Simulation summary

According to BEEF-vdW on rescaled rev-vdW-DF2 geometries, the Al-terminated Al₃Ta(110) surface with one Al atom at 4.0 Å depth replaced by Sn (remark: the same calculation in rev-vdW-DF2 missed its lab check on pure metals) has a substitution energy E_sub (Sn from solid α-Sn, Al to solid Al) of 1.53 eV.